Simulation summary

* a-Ga$_2$O$_3$, Ga atom (neighbours O at 1.79, 1.85, 1.90 and 1.93 Å; nearest metal Ga at 2.71 Å; 3.42 Å from the defect) at an O vacancy (charge +2; the missing O was bonded to 3 Ga; nearest metals Ga at 1.8 Å, Ga at 2.2 Å, Ga at 2.4 Å, Ga at 2.4 Å and Ga at 3.2 Å): DFT (r2SCAN) (remark: such values missed their lab check; a learned potential made the glass; includes a lasting rearrangement of the glass) gallium-71 quadrupolar coupling C_Q 24.4 MHz, asymmetry parameter of the nuclear quadrupole interaction 0.64
* amorphous silicon oxycarbide with 9% C and no H (modelled as Si42C10O64), one HCl molecule: transition-state theory on r2SCAN+rVV10 (remark: not checked against measurements; the glass is a bond-switching model; may hold only below about 10^4 Pa; for the intact gas, which may also react with the glass; uncertain by an order of magnitude or more; a real film may be far more permeable; in some cells the top is approximate, as no saddle converged) log10 of the permeability coefficient in mol/(m·s·Pa) at infinite dilution and 25 °C, median over 5 simulation cells -27.5
* interstitial Cl in amorphous In-Ga-Zn oxide (In:Ga:Zn = 2:2:1), at a site where it rests at charge -1 as a chloride ion, with Cl bonded to Ga at 2.30 Å, In at 2.64 Å, In at 2.80 Å, Fermi level at the conduction band minimum, against ½Cl2: DFT (r2SCAN) (remark: a learned potential made the glass; not checked against measurements; one site in one model) energy of formation for charge state -1 -0.99 eV
* gas-phase DEA reaction GaOCl + e⁻ → GaO⁻ + Cl: B2GP-PLYP-D3(BJ)//ωB97X-D3(BJ) (remark: not checked against measurements) minimum energy thermochemically required for the reaction at 0 K 1.14 eV
* amorphous Ta$_2$O$_5$ with 4.7×10¹⁴ OH/cm², reaction Ru(tmm)(CO)3 → Ru(tmm)(CO)2* + CO (Ru(tmm)(CO)3 = tricarbonyl(trimethylenemethane)ruthenium) at a full inhibitor layer of bis(dimethylamino)dimethylsilane (bound by SiMe2(NMe2)2 + H* → SiC4H12N* + C2H7N; 3.1 per nm²), less one molecule per cell,, 1.27 nm² cell, gas at 10 Pa: transition-state theory on ωB97M-V//r2SCAN+rVV10 (remark: not checked against measurements; one patch of a glass that a learned potential made; other bonds change too; the slab has a lower form; with estimated vibrations) log10 of the site-normalized net reaction rate in s⁻¹ at 150 °C, with competing channels neglected -13.9, log10 of the site-normalized net reaction rate in s⁻¹ at 250 °C, with competing channels neglected -11.5, log10 of the site-normalized net reaction rate in s⁻¹ at 350 °C, with competing channels neglected -9.7
* hydroxylated monoclinic ZrO2(-111), with 4.5 bridging OH per nm², reaction Hf(NO3)4 → Hf(NO3)3* + NO3*, 1.33 nm² cell: HSE06-D3(BJ)//r2SCAN+rVV10 (remark: r2SCAN+rVV10 missed its lab check on barriers; a higher saddle may lie on the way) energy of the transition state with respect to the separated reactants -3.15 eV
* SiH$_4$(ads) → SiH$_3$(ads) + H(ads) on TiSi$_2$(111) (C54 phase, Si termination, Cl precoverage 7.3 nm⁻²), 1.36 nm² cell: harmonic transition-state theory on rev-vdW-DF2 (remark: this method missed its lab check on clean surfaces' barriers; the layer has a lower arrangement that the search missed; the surface itself rearranges; counts from the reactant's rearranged layer; the top may be too high, as its layer is in a higher form than the reactant's; may include a further rebuilding of the surface; any barrier to entering the layer is left out) log10 γ (reaction probability per gas-phase collision with the surface, no blocking by the layer, 300 °C) -5.5
* gas-phase reaction Ru(cod)(CO)3 → Ru(CO)3 + cod, cod: 1,5-cyclooctadiene: a collision-limit estimate on ωB97M-V//PBE0-D3(BJ) with Lindemann falloff (remark: not checked against measurements) log10 of the upper-bound first-order rate constant (s⁻¹) at 300 °C under 100 Pa of N$_2$ -1.5